Computed values

CO2 [P42/mnm] (started as P42/mnm) was studied in rev-vdW-DF2, where its energy difference ΔE with respect to the R-3c phase equals -1.82 meV/atom.

monoclinic gallium sesquioxide was studied in GFN1-xTB (tight binding), where its energy difference ΔE with respect to the R-3c phase equals -115.8 meV/atom.